When the Nb-Rh-Pd compound Nb5Rh4Pd (P4/mmm, no. 123) is calculated with r²SCAN, the interband ε2 (3 eV) is 18 and the interband ε2 (5 eV) is 14.

We ran r²SCAN on ScHf4S8 (scandium hafnium sulfide) (R-3m, no. 166) and found that its interband ε2 (0.5 eV) is 6.7, its interband ε2 (0.75 eV) is 5.5, its interband ε2 (1 eV) is 4.2, its interband ε2 (1.25 eV) is 1.8, its interband ε2 (1.5 eV) is 3.8 and its interband ε2 (2 eV) is 1.8.

We ran r²SCAN on ZrRhZnAl (F-43m) and found that its states at the Fermi level per eV per atom of its element (Zr 4d) is 0.50, its states at the Fermi level per eV per atom of its element (Rh 4d) is 0.30, its states at the Fermi level per eV per atom of its element (Zn 3d) is 0.015 and its states at the Fermi level per eV per atom of its element (Al 3p) is 0.18.

When Y6PN2S3 (C2/m, no. 12) is calculated with r²SCAN, the electrons per atom (filled shells, S 3p) is 4.7 and the band centre from the Fermi level (filled shells, S 3p) is -4.96 eV.

We ran r²SCAN on silver hexafluoroantimonate (R-3, no. 148) and found that its electron mass (in the ab plane) is 0.67 m_e and its electron mass (along c) is 0.60 m_e.

When Ni2YLa2B2N3 (I4/mmm, no. 139) is calculated with r²SCAN, the mean Bader charge (La) is 1.70 e, the mean Bader charge (Y) is 1.95 e, the mean Bader charge (Ni) is -0.14 e, the mean Bader charge (B) is 0.48 e and the mean Bader charge (N) is -2.01 e.

We ran r²SCAN on Ca2Ag2IrO6 (calcium silver iridium oxide) (C2/m, no. 12) and found that its gap slope with pressure is 0.1 meV/GPa, its computed gap slope with log volume is 0.00 eV, its computed least direct gap slope with log volume is 0.00 eV, its log moment slope with log volume is 0.09 and its hydrostatic bulk modulus is 57.1 GPa.

When Hf2Ti3Si4 (hafnium titanium silicide) (P2_1/c, no. 14) is calculated with r²SCAN, the interband ε2 (0.5 eV) is 57, the interband ε2 (0.75 eV) is 32, the interband ε2 (1 eV) is 24, the interband ε2 (1.25 eV) is 21, the interband ε2 (1.5 eV) is 21 and the interband ε2 (2 eV) is 18.

We ran r²SCAN on V12PtSi3 (vanadium platinum silicide) (Pmmm, no. 47) and found that its states at Fermi level with spin-orbit coupling is 0.96 per eV per atom and its cohesive energy with spin-orbit coupling is 5.18 eV/atom.

When TlRhF6 (thallium rhodium fluoride) (C2/m, no. 12) is calculated with HSE06, the computed band gap is 2.65 eV.

We ran r²SCAN on LiBH3 (C2/m, no. 12) and found that its mean Bader basin volume (Li) is 3.5 Å³, its mean Bader basin volume (B) is 5.7 Å³ and its mean Bader basin volume (H) is 9.0 Å³.

We ran r²SCAN on the Sr-Zn-Al compound Sr2Zn3Al2 (C2/m, no. 12) and found that its resistivity times mean free path along worst axis is 29.5 ×10⁻¹⁶ Ω m².

When TeI3Br (Pmn21) is calculated with r2SCAN+rVV10, the volume is 41.3 Å³/atom.

We ran r²SCAN on the Mg-Zr-Ti compound Mg2Zr4Ti (Cmmm, no. 65) and found that its states at the Fermi level is 0.86 per eV per atom.

When C12H12CdN12 (P-1, no. 2) is calculated with r2SCAN+rVV10, the nearest neighbours (C–H) is 1.08 Å, the nearest neighbours (C–N) is 1.17 Å and the nearest neighbours (Cd–N) is 2.30 Å.

When the Ti-Ni-Pt compound Ti3NiPt2 (Cmmm, no. 65) is calculated with r²SCAN, the Neel temperature is 158 K, the mean field temperature is 322 K, the Curie Weiss temperature is 249 K, the magnon bandwidth is 599 meV and the fastest magnon speed is 14 km/s.